DFT results

HSE06 run on ferroelectric orthorhombic HfO2, titanium–carbon defect pair (Ti_{Hf}–C_{O}), charge +1, spin 1/2, on the O site with 3 Hf at a mean 2.10 Å, about C1 symmetry, nucleus: O with 3 Hf at 2.12 to 2.22 Å and 1 Ti at 2.19 Å, 2.91 Å from the atom with the most spin (remark: this charge is never the stable one; the electron may be partly the host's own) finished: isotropic ¹⁷O hyperfine coupling a = -7.41 MHz, axial ¹⁷O hyperfine coupling b (A∥ = a + 2b) = -2.17 MHz, quadrupole coupling eQVzz/h of ¹⁷O = -1.59 MHz, field-gradient asymmetry η = 0.40, net spin on the atom (in its Voronoi cell) = 0.017 electrons, net s spin on the atom (in its PAW sphere) = 0.001 electrons
r2SCAN on HSE06 geometries run on alpha-Al2O3 in R-3c, zinc–nitrogen defect pair (Zn_{Al}–N_{O}), charge -1, spin 1/2, about C1 symmetry, nucleus: O with 3 Al at 1.82 to 1.92 Å and 1 Zn at 1.96 Å, 2.9 Å from the atom with the most spin (remark: in a test radical the isotropic part was over 25% off the all-electron value) finished: isotropic ¹⁷O hyperfine coupling a = -14.9 MHz, axial ¹⁷O hyperfine coupling b (A∥ = a + 2b) = -5.18 MHz
PBEsol on HSE06 geometries run on m-ZrO2, hydrogen–scandium defect pair (H_{i}–Sc_{Zr}), charge +1, spin 1/2, about C1 symmetry, nucleus: O with 2 Zr at 2.18 to 2.21 Å and 1 Sc at 2.27 Å, with the most spin (remark: a lower, rearranged state exists) finished: isotropic ¹⁷O hyperfine coupling a = -19.0 MHz, axial ¹⁷O hyperfine coupling b (A∥ = a + 2b) = -75.5 MHz, quadrupole coupling eQVzz/h of ¹⁷O = -8.32 MHz, net spin on the atom (in its Voronoi cell) = 0.520 electrons